According to LDA, BaAl2Se2Te2 in #66 has a mean electron mass of 0.36 m_e.